Calculated properties

## Mn diffusion within the Σ5 symmetric tilt grain boundary with (210) boundary plane and [001] tilt axis in fcc Rh
RPBE results
remark: the same calculation in r2SCAN missed its lab check
segregation energy from its most stable site in bulk Rh (negative if bound): -0.09 eV

## gas-phase ion-pair formation e⁻ + W(NtBu)2(NMe2) → W(NtBu)2⁻ + NMe2⁺ (rearranged) + e⁻
ωB97M-V//ωB97X-D3(BJ) results
remark: not checked against measurements
thermochemical threshold energy at 0 K: 8.36 eV

## F⁻ attack on an AlCl₂(H₂O)-NHAl(OH)₂(H₂O) cluster representing AlN with Al–N bond rupture in aqueous medium, pathway with the entering group first bound to the metal, at 1 M etchant with 3 more explicit waters
LC-ωPBE-D3(BJ)/SMD//B3LYP-D4 results
remark: this method missed its lab check; the change with temperature is unreliable; the metal has fewer neighbors than in many solids, so may react far more easily than its film; the metal may hold too few waters; ωB97M-V's barriers on metals are below measured ones; forms with a further bridge, which can be much lower, were left out
log10 of the Eyring rate per bond in s⁻¹ (80 °C, 1 mol/L of etchant): 4.1

## Si<sub>2</sub>V [P6<sub>2</sub>22, #180], O<sub>i</sub> diffusion, fastest direction, in the (001) plane, at 1 bar O<sub>2</sub>, assuming a dilute solution and no compound formation
PBEsol + harmonic transition-state theory on rescaled r²SCAN geometries and vibrations results
remark: not checked against measurements; a lower path may have been missed
log10 of the permeability in atoms/(m s) (100 °C): 11.1
log10 of the permeability in atoms/(m s) (400 °C): 13.8
log10 of the permeability in atoms/(m s) (800 °C): 15.1

## amorphous 1:3:2 indium-gallium-zinc oxide, O atom (bonded to 2 In, 1 Ga and 1 Zn; 3.37 Å from the defect) at an O vacancy (charge +2; the missing O was bonded to 2 Ga; nearest metals Ga at 1.6 Å, Ga at 2.7 Å, Zn at 2.8 Å, Ga at 3.1 Å and In at 3.5 Å)
LAK on r²SCAN geometries results
remark: such values missed their lab check; a learned potential made the glass; includes a lasting rearrangement of the glass
quadrupole coupling C_Q of ¹⁷O: -3.61 MHz

## near-interface In_Hf in an a-HfO<sub>2</sub>/a-InGaZnO<sub>4</sub> stack, z = 0.4 Å into a-HfO<sub>2</sub> (z = 0 at interface 1), bonding neighbors: 6 O
r²SCAN results
remark: one site in one model; shallow levels aren't counted; includes a wider rearrangement of the stack
stable charge with the Fermi level at the VBM of amorphous InGaZnO4: 1 e
stable charge with the Fermi level at the CBM of amorphous InGaZnO4: -1 e

## missing oxygen atom in amorphous In-W oxide with an In-to-W atomic ratio of 5:1
r²SCAN results
remark: a learned potential made the glass; not checked against measurements; the RPA puts such levels lower in energy; single trapped electrons weren't searched, and may be lower in hybrids; leaves out sites that trap nothing; at some sites another trap is over 1 eV lower
standard deviation over sites of the transition level (+2/0): 0.47 eV
standard deviation over sites of the transition level (+2/0, after any downhill hop at each charge): 0.46 eV
standard deviation over sites of the transition level (+2/0, with both charges kept at one site): 0.46 eV

## La_Hf–V_O pair at the 180° domain wall lying in the (110) plane of the polar o-phase (Pca2₁) of Hf<sub>0.5</sub>Zr<sub>0.5</sub>O<sub>2</sub>, opposite tetragonal pattern in the two domains, no polar-layer offset, cation species alternating plane by plane along [001], defect complex of charge +1 at fractional coordinates (0, 0, 0) and (0.25, -0.25, -0.25) of the nonpolar parent phase, 3-fold oxygen site, one complex per 74 Å² of wall
r²SCAN on r²SCAN+rVV10 geometries results
remark: not checked against measurements; the defect changes its form as the wall passes; uncorrected for its images' field, which can attract the wall
size of its energy difference between the two domains: 0.254 eV

## amorphous 3:1:2 indium-gallium-zinc oxide, H atom (neighbours Ga at 1.64 Å (which has 4 O), In at 2.16 Å (5 O); nearest O at 2.42 and 2.56 Å) at an O vacancy with one H 2.0 Å away (charge -1; as H on metal; the missing O was bonded to 3 In; the metals nearest to the vacant site are In at 1.7 Å, In at 1.7 Å, In at 2.2 Å, Ga at 3.6 Å and Ga at 3.6 Å)
r²SCAN results
remark: such values missed their lab check, which had only other elements; a learned potential made the glass; metals trap two of the electrons, and in HSE06 such forms are almost never as stable as charge +1
quadrupole coupling C_Q of ²H: 0.056 MHz
field-gradient asymmetry η: 0.35

## monoclinic HfO<sub>2</sub>(-111) ALD starting surface with 2.3 terminal hydroxyls and 2.3 bridging hydroxyls (OH) per nm², reaction O-H* + SiH2(NEt2)2 → O-SiH2(NEt2)* + HNEt2 (first ligand exchange), surface supercell of 1.31 nm²
ωB97M-V//r²SCAN+rVV10 results
remark: r2SCAN+rVV10 missed its lab check on barriers; a barrierless path may exist; a higher saddle may lie on the way; a lower path may exist; the path ends above the lowest product, and the step's own rise may be far lower; the reference surface relaxed to a lower form
overall barrier (largest rise from any state to a later one, desorption included): 1.13 eV

## Si<sub>2</sub>H<sub>6</sub>* → SiH<sub>3</sub>SiH<sub>2</sub>* + H* on Co/Si-terminated CoSi(100) with 1.9 (EtCp) per nm² already adsorbed, A = 1.56 nm²
harmonic transition-state theory on rev-vdW-DF2 results
remark: this method missed its lab check on clean surfaces' barriers
log10 of the backward rate constant in s⁻¹ (300 °C, per site at unit coverages): 7.5
log10 of the reaction probability per collision from the gas (300 °C, if the layer doesn't block it): 0.0

## AsGeSe [Pnna, #52], Pt at an interstitial site (Pt<sub>i</sub>)
r²SCAN+rVV10 results
remark: this charge state isn't settled
distance from the Pt atom to its nearest neighbour, As (charge +4): 2.39 Å
distance from the Pt atom to its nearest neighbour, As (charge +2): 2.39 Å
distance from the Pt atom to its nearest neighbour, As (charge +1): 2.38 Å
distance from the Pt atom to its nearest neighbour, As (charge 0): 2.34 Å
distance from the Pt atom to its nearest neighbour, As (charge -2): 2.36 Å
distance from the Pt atom to its nearest neighbour, Ge (charge -4): 2.40 Å

## the reaction Pt(CH2CHCH2)* + O* → Pt* + CH2CH(CH2)O* on Pt(111)
r²SCAN+rVV10//rev-vdW-DF2 results
remark: this method puts whole depositions too far uphill
reaction energy (each species adsorbed separately): 0.69 eV

## (001)-oriented anatase TiO<sub>2</sub> after surface hydroxylation (4.7 × 10¹⁴ terminal OH groups/cm²), surface Ti atom (bonded to 5 O, and to F of the adsorbate; 1.6 Å below the adsorbate-free surface's top heavy atom; one of 2 alike) beside reacted XeF2 (split into Xe (with no bond to the surface) and 2 × F (on Ti)), surface concentration Γ = 0.78 nm⁻²
r²SCAN on r²SCAN+rVV10 geometries results
remark: the real surface's full reconstruction is left out; other products may be lower
Bader charge of Ti (ground state): 2.33 e
Bader charge of Ti (with the core hole, counting its charge): 2.15 e
range of the initial-state Ti 2p3/2 shifts over the like atoms (highest less lowest): 0.25 eV

## the aqueous cleavage of the Ti-O bond of TiF3-OTi(OH)3 (a cluster model of TiO2) by HCl, 3 further explicit waters, etchant at 1 mol/L, its parts already together, a path on which the metal first binds the new group
ωB97M-V/SMD//B3LYP-D4 results
remark: this method missed its lab check; the change with temperature is unreliable; the metal has fewer neighbors than in many solids, so may react far more easily than its film; the metal may hold too few waters; ωB97M-V's barriers on metals are below measured ones; forms with a further bridge, which can be much lower, were left out
Gibbs energy barrier at 80 °C (largest rise from the reactants or any minimum reached first): 63.8 kJ/mol
log10 of the Eyring rate per bond in s⁻¹ (80 °C, 1 mol/L of preassociated etchant): 3.4

## bare Al(111), band of the antisymmetric N-C stretch of CH3 bonded to N (mixed with the rock of CH3 bonded to N; the higher in wavenumber of 2 such; one mode per cell) at the reacting site after the step SiMe3* → SiMe2* + Me* (earlier: SiMe3(NMe2) dissociates at its bond to NMe2), 1.1 nm² cell
PBEsol results
remark: such values missed their lab check in r2SCAN+rVV10; the product may have lower forms
harmonic wavenumber: 1109 cm-1

## CHCHCCCHCHC* on Ir(100)
r²SCAN+rVV10//rev-vdW-DF2 results
remark: the same calculation in rev-vdW-DF2 missed its lab check
formation energy (against CH4(g) and H2(g)): 6.35 eV

## NH<sub>2</sub>NH adsorbed on Ru(10-15) precovered with 1.2 dmbd per nm², 1.69 nm² cell, dmbd: 2,3-dimethylbutadiene
RPBE//rev-vdW-DF2 results
remark: the same calculation in rev-vdW-DF2 missed its lab check on clean surfaces
formation energy (against NH3(g) and H2(g)): 1.18 eV

## m-ZrO<sub>2</sub>(-111) fluorinated to 18.0 F per nm², reaction Zr* + 4 F* + 4 SiBr4(g) → Zr vacancy + ZrBr4(g) + 4 SiFBr3(g) at a top Zr atom (originally bonded to 6 F; already out on the surface, 6.4 Å from its lattice site), 1.33 nm² supercell with the surface rebuilt
RPBE//r²SCAN+rVV10 results
remark: r2SCAN+rVV10 missed its lab check on which materials etch; the surface has many rebuilt forms, and lower ones may exist; the surface is metastable, as it has a lower form
overall reaction energy per atom removed: 0.00 eV

## zinc-blende SiGe [F-43m], Ag on Si's site, an ordered alloy, charge 0, spin 1/2, about Cs symmetry, nucleus: Si with 4 Ge at 2.36 to 2.40 Å, 4.78 Å from the atom with the most spin
PBEsol on HSE06 geometries results
remark: not the lowest state that a search found; not HSE06's ground state; may be spin-contaminated; sensitive to the k-mesh; rough, as it's sensitive to the k-mesh; the isotropic part lacks core polarization
isotropic ²⁹Si hyperfine coupling a: 5.35 MHz
axial ²⁹Si hyperfine coupling b (A∥ = a + 2b): 1.32 MHz

## W/WSi<sub>2</sub>(112) (tetragonal, Si termination, I precoverage 4.8 nm⁻²), A = 1.24 nm²
rev-vdW-DF2 results
shortest bond from adsorbate W to surface Si: 2.51 Å
shortest bond from adsorbate W to surface W: 3.25 Å

## bixbyite In<sub>2</sub>O<sub>3</sub>, Mo dopant on an In site (Mo<sub>In</sub>), charge +1, spin 1, on the In site with 6 O at a mean 2.19 Å, about C2 symmetry, nucleus: Mo with 6 O at 2.01 to 2.16 Å, part of the defect and with the most spin
r²SCAN on HSE06 geometries results
net spin on the atom (in its Voronoi cell): 1.584 electrons

## gaseous HfCp2Br, name: bromobis(cyclopentadienyl)hafnium
binary-encounter-Bethe (BEB) theory on G0W0 levels//ωB97X-D3(BJ) results
remark: not checked against measurements
electron-impact ionization rate coefficient (Maxwellian electrons, kT = 2 eV): 2.5e-15 m³/s
electron-impact ionization rate coefficient (Maxwellian electrons, kT = 3 eV): 1.3e-14 m³/s
electron-impact ionization rate coefficient (Maxwellian electrons, kT = 5 eV): 6.5e-14 m³/s
electron-impact ionization rate coefficient (Maxwellian electrons, kT = 10 eV): 2.8e-13 m³/s

## the reactant complex of the gas-phase silylation InF3 + SiH2Cl2 → In(SiHCl2)F2 + HF, singlet
PW6B95-D3(BJ)//ωB97X-D3(BJ) results
remark: not checked against measurements
enthalpy at 298 K relative to the separated reactants: -58.4 kJ/mol

## amorphous 10:1:1 indium-gallium-zinc oxide, Ga atom (with a share of the trapped electrons; neighbours O at 1.82, 1.85 and 1.88 Å; nearest metal In at 2.69 Å; 4.02 Å from the defect) at interstitial H (charge -1; as a hydroxyl; nearest metals In at 2.6 Å, In at 2.6 Å, In at 2.8 Å, In at 2.9 Å and Zn at 2.9 Å)
HSE06 on r²SCAN geometries results
remark: such values missed their lab check; a learned potential made the glass; metals trap two of the electrons, and in HSE06 such forms are almost never as stable as charge +1; includes a lasting rearrangement of the glass
quadrupole coupling C_Q of ⁷¹Ga: 15.8 MHz
field-gradient asymmetry η: 0.30

## NNb [P-6m2, #187], vacancy-assisted Sn migration, N-site substitutional–vacancy pair, vacancy also on the N site
r²SCAN results
remark: not checked against measurements
solute-vacancy binding energy (positive if they attract): 0.57 eV

## Al-terminated NiAl(100) surface with one Al atom at 2.9 Å depth replaced by C
BEEF-vdW on rescaled rev-vdW-DF2 geometries results
remark: the same calculation in rev-vdW-DF2 missed its lab check on pure metals; metastable, as a structure with a displaced host atom lies lower; reference state: a host atom moved far off its site; reference state: metastable, as a structure with a displaced host atom lies lower
segregation energy (from the like site 5.7 Å deep, negative if this site is favored): -0.37 eV

## tetragonal O<sub>3</sub>SrTi, Zn dopant on a Ti site (Zn<sub>Ti</sub>), total magnetization (μB): 1 for q = -1, 0 for q = -2
DD-r²SCAN results
remark: one charge is never the lowest (negative U); depends on the cell's size; may include a distortion of the host itself; from an extrapolated curve; such barriers missed their lab check, and real ones can be far lower
Marcus capture barrier (electron capture at charge -1): 0.74 eV
classical capture barrier from the configuration-coordinate curves (hole capture at charge -2): 0.10 eV
Marcus capture barrier (hole capture at charge -2): 0.11 eV

## Pt2Al3 [P-3m1], free-standing 1.25 nm diameter [0001] nanowire, 40 atoms per repeat, as Al24Pt16
RPBE on rescaled r²SCAN geometries results
density of states at the Fermi level: 0.428 states/(eV atom)

## AsGa, Si dopant on an As site paired with a Sn dopant on a Ga site (Si<sub>As</sub>–Sn<sub>Ga</sub>), charge 0, C3v symmetry, local vibrational mode: the highest of 2, 2-fold degenerate
r²SCAN results
isotope shift of the harmonic wavenumber (³⁰Si in place of ²⁸Si at the defect's Si): -10.6 cm-1

## initially bare 4H-SiC(11-20) after adsorption of 3.7 Br per nm², reaction 1/2 Br2(g) → Br(surface), cell area 1.07 nm²
HSE06//r²SCAN+rVV10 results
remark: r2SCAN+rVV10 missed its lab check on metals
mean reaction energy (from zero up to this coverage): -1.64 eV
mean reaction energy (from 1.9 per nm² up to this coverage): -1.59 eV

## AlAs [F-43m], In on Al's site at the Al core of the 30° Shockley partial, Burgers vector 1/6⟨112⟩, line along ⟨110⟩, glide plane (111), core structure: glide set, with its core atoms paired along the line, one defect per 16.1 Å of line
HSE06 on r²SCAN geometries results
remark: the same calculation in r2SCAN missed its lab check in Si
binding energy to the dislocation (positive if they attract, Fermi level 0.86 eV above the valence band): 0.23 eV
binding energy to the dislocation (positive if they attract, Fermi level 1.83 eV above the valence band): 0.18 eV